Calculated properties

Within r²SCAN, Cs₃Rb₃MgF₈ (#166) is found to have a field gradient Vzz (Cs) of 16.0 ×10²¹ V/m², a field gradient's asymmetry (Cs) of 0.95, a quadrupole coupling size (Cs) of 1.33 MHz, a highest NQR line (Cs) of 0.257 MHz, a field gradient Vzz (Rb) of 9.04 ×10²¹ V/m² and a field gradient's asymmetry (Rb) of 0.47.
Within r²SCAN, CaAu₂Bi (#38) is found to have an energy of formation of -0.5 eV/atom.
Within r²SCAN, Ca₃SeF₃ (#148) is found to have an electrons per atom (filled shells, Se 4p) of 5.4, a band centre from the valence band top (filled shells, Se 4p) of -3.66 eV, an electrons per atom (filled shells, F 2p) of 5.8 and a band centre from the valence band top (filled shells, F 2p) of -7.51 eV.
Y2HfNi9 (R-3m) was studied in r²SCAN, where its site moments (Y) equals -0.04 μB and its site moments (Hf) equals -0.07 μB.
Within r²SCAN, PdAg₂Au₈ (#12) is found to have a nearest neighbours (Au–Au) of 2.87 Å, a nearest neighbours (Pd–Au) of 2.87 Å and a nearest neighbours (Ag–Au) of 2.88 Å.
C14H36Cd2Cl8N6 (P-1) was studied in r²SCAN+rVV10 shifted to the HSE06 gap, where its onset of direct absorption at 1 per μm equals 5.12 eV, its computed onset above band gap equals 0.14 eV, its onset of direct absorption at 10 per μm equals 6.34 eV, its direct absorption at 589 nm equals 0.00 per μm and its efficiency of an ideal solar cell 0.5 μm thick by direct absorption equals 0.0 %.
Within r²SCAN+rVV10, SnSe (Fmm2) is found to have a permittivity at 633 nm (ε1) of 20 and a permittivity at 633 nm (ε2) of 26.
Within r²SCAN+U, AcMoO₃ (#74) is found to have a distance to the next valence band of its spin of 0.00 eV.
ZrTe₅ (#63) was studied in r²SCAN+rVV10, where its states at the Fermi level equals 0.025 per eV per atom.
Within r²SCAN, La₃Fe₂Si₄ (#12) is found to have a field gradient Vzz (Fe) of -2.36 ×10²¹ V/m² and a field gradient's asymmetry (Fe) of 0.47.
Within r²SCAN, BaNi₄In₆ (#121) is found to have an electrons per atom (filled shells, Ba 5p) of 5.9, a band centre from the Fermi level (filled shells, Ba 5p) of -13.36 eV, an electrons per atom (filled shells, Ni 3d) of 8.9, a band centre from the Fermi level (filled shells, Ni 3d) of -1.63 eV, an electrons per atom (filled shells, In 5s) of 1.3 and a band centre from the Fermi level (filled shells, In 5s) of -5.30 eV.
Within r²SCAN, U₂Os₂Zn (#71) is found to have a plasma frequency of 3.19 eV, a rms Fermi velocity of 2.28 ×10⁵ m/s, a resistivity times mean free path of 13.8 ×10⁻¹⁶ Ω m², a lowest plasma frequency of 2.84 eV, a highest plasma frequency of 3.51 eV and a resistivity times mean free path along best axis of 13.0 ×10⁻¹⁶ Ω m².
Within r²SCAN, SrMgGe₂O₆ (#15) is found to have a mean electron mass of 0.41 m_e.
HgNbBr6 (C2/m) was studied in r²SCAN+rVV10, where its volume equals 31 Å³/atom.
Mg₂InVO₆ (#146) was studied in r²SCAN, where its bulk over shear modulus equals 2.18, its longitudinal sound speed equals 7.16 km/s, its transverse sound speed equals 3.82 km/s, its mean sound speed equals 4.26 km/s, its Debye temperature equals 578 K and its minimum lattice thermal conductivity equals 1.7 W/(m K).
La₄Ag₃Au₂ (#164) was studied in r²SCAN, where its states at Fermi level with spin-orbit coupling equals 0.73 per eV per atom.